DFT results

compound	symmetry	case	functional	remark	result
FePtPdNi	Pmm2	-	MACE-MPA-0 (machine-learned potential)	-	lowest optical phonon at the zone centre (negative if imaginary) 73.42 cm⁻¹
Pt<sub>7</sub>Fe<sub>2</sub>	#162	uniaxial [0001] strain of +1%	DFT-PBEsol	-	magnetic moment 0.93 μB per atom
BiSF	#156	-	r2SCANh	-	onset of strong absorption (10 per μm) 3.243 eV; reflectance at 589 nm 24.47 %; refractive index at 589 nm 2.958; extinction coefficient at 589 nm 0.003; refractive index at 193 nm 2.143; extinction coefficient at 193 nm 2.318
MnRh2TeO8	P2/m	-	hybrid DFT (HSE06)	-	magnetic moment 0.25 μB per atom
Cd4SeSPo2	Fmm2	-	r2SCAN-L	doubtful: it includes the strain energy of another functional's geometry	energy relative to the I-4 order 18.74 meV/atom
AuCr<sub>3</sub>	#223	-	AM05	-	volume 12.6 Å³ per atom
BaP2HfO6	R-3	-	mBEEF	-	formation energy -2.87 eV per atom
Be<sub>4</sub>CsSb<sub>3</sub>	#123	-	DFT (LDA)	-	density of states within about 0.2 eV of the Fermi level 0.045 states/eV per atom